Simulation summary

ScAgS2 in C2 was studied in DFT-PBEsol, where its incompressibility equals 72 GPa. BaSeI in Immm was studied in DFT-PBEsol, where its static k value equals 7.5. As3Se2 in R-3m, No. 166 was studied in DFT-r2SCAN (remark: doubtful: it relaxed to a cell whose proportions differ from the given one's by over 8%), where its DOS within ~0.2 eV of E_F equals 0.420 states/eV per atom. CsSbTe2 in R3m, No. 160 was studied in PET-OMat-S (machine-learned potential), where its formation energy per atom equals -0.53 eV per atom. HfIn2MgO6 in R3, No. 146 was studied in HSEsol, where its calculated min. direct gap equals 4.161 eV. Within DFT-PBEsol, NiCu3La6 in Amm2, No. 38 (+0.5% [010] uniaxial strain) (remark: doubtful) is found to have a DOS within ~0.2 eV of E_F of 1.096 states/eV per atom. TiZr2Se3S3 in P1 was studied in MACE-MPA-0+D3(BJ) (machine-learned potential), where its incompressibility equals 38 GPa. Al4Nb in R-3m, No. 166 was studied in MS1, where its DOS within ~0.2 eV of E_F equals 0.502 states/eV per atom. Within MACE-MPA-0 (machine-learned potential), Al3Mn4Si in P4/mmm, No. 123 (under biaxial strain of +0.75% in the (001) plane) (remark: doubtful: it relaxed to a cell whose proportions differ from the given one's by over 8%) is found to have an average volume per atom of 12.7 Å³/atom. Al4Ga3Ba in P4/mmm, No. 123 was studied in r²SCAN+D4, where its formation energy per atom equals -0.25 eV per atom. Al2Ni3Si in P4/mmm, No. 123 was studied in SevenNet-0 (machine-learned potential), where its Hill shear modulus equals 32.86 GPa, its isotropic Young's modulus in the Voigt–Reuss–Hill (VRH) scheme equals 93.09 GPa, its C11 equals 207.5 GPa, its C12 equals 194.6 GPa, its C13 equals 175.6 GPa and its C33 equals 186.7 GPa. Within DFT-PBEsol, InHg2AgSe2S2 in Fmm2, No. 42 is found to have a S-wave velocity of the polycrystalline material of 1.492 km/s and a Debye temperature Θ_D from the average sound velocity of 168.7 K.